Computed values

BiTe [Fm-3m, no. 225] was studied in LDA, where its mean magnitude of the group velocity on the Fermi surface equals 12.34 10⁵ m/s.

LuZrSi$_2$ [Amm2, no. 38] was studied in HSEsol, where its mean magnitude of the group velocity on the Fermi surface equals 5.310 10⁵ m/s.

MgSc$_2$Rh [P4/mmm, no. 123] (on the lattice of MgSc2Co) was studied in PBEsol (remark: doubtful), where its mean magnitude of the group velocity on the Fermi surface equals 3.201 10⁵ m/s.

1T-SiTe$_2$ (+1.2% uniaxial strain along [1-100]) was studied in HSE06+D3(BJ), where its mean magnitude of the group velocity on the Fermi surface equals 5.475 10⁵ m/s, its energy relative to the unstrained structure equals 0.514 meV atom⁻¹ and its uniaxial normal stress (compression negative) equals 0.672 GPa.

Within WC, L12 VPd$_3$ (+1% biaxial strain in the (001) plane) (remark: doubtful) is found to have a mean magnitude of the group velocity on the Fermi surface of 2.078 10⁵ m/s.

ZrPo [P6$_3$/mmc, no. 194] (+1.5% uniaxial strain along [1-100], other dimensions held) was studied in r2SCAN (remark: doubtful), where its mean magnitude of the group velocity on the Fermi surface equals 3.463 10⁵ m/s.

AsS$_2$ [P-3m1, no. 164] was studied in r2SCAN (remark: doubtful), where its mean magnitude of the group velocity on the Fermi surface equals 4.606 10⁵ m/s.

AgSnBi [I4mm] was studied in r2SCAN+rVV10 (remark: doubtful), where its mean magnitude of the group velocity on the Fermi surface equals 8.626 10⁵ m/s.

Within LDA+SOC, LuTl3 [Pm-3m] is found to have a mean magnitude of the group velocity on the Fermi surface of 6.541 10⁵ m/s.

Within BEEF-vdW, AsAlNSb [P3m1, no. 156] (on the lattice of InAlNSb) (remark: doubtful) is found to have a mean magnitude of the group velocity on the Fermi surface of 7.045 10⁵ m/s.

Within r2SCAN, B2 CoGa [Pm-3m] (+1.2% uniaxial strain along [001]) is found to have a mean magnitude of the group velocity on the Fermi surface of 2.691 10⁵ m/s, an energy relative to the unstrained structure of 0.852 meV atom⁻¹ and a uniaxial normal stress (compression negative) of 1.476 GPa.

PtVGeSi [P4mm, no. 99] was studied in r2SCAN (remark: doubtful), where its mean magnitude of the group velocity on the Fermi surface equals 3.340 10⁵ m/s.

NbAg$_2$ [Immm, no. 71] was studied in r2SCAN (remark: doubtful), where its mean magnitude of the group velocity on the Fermi surface equals 3.818 10⁵ m/s.

FePdS$_2$ [P-6m2, no. 187] (at 8 GPa) was studied in LDA (remark: doubtful), where its mean magnitude of the group velocity on the Fermi surface equals 2.908 10⁵ m/s and its maximum local spin moment equals 0.000 μB.

Au$_3$Pd [I4/mmm, no. 139] (on the lattice of Au3Cu) was studied in PBEsol (remark: doubtful), where its mean magnitude of the group velocity on the Fermi surface equals 9.689 10⁵ m/s.

Within r2SCAN, CrSe [P63/mmc] (remark: doubtful) is found to have a mean magnitude of the group velocity on the Fermi surface of 3.428 10⁵ m/s.